Computed values

With r2SCAN+U, we obtain for the (001) surface of MnFeF5 (space group P21/c) a specific surface energy of 0.47 J/m^2.

With r²SCAN, we obtain for TiCuSe2 (space group Cm) a modulus of rigidity of 34 GPa and an elastic modulus of 90 GPa.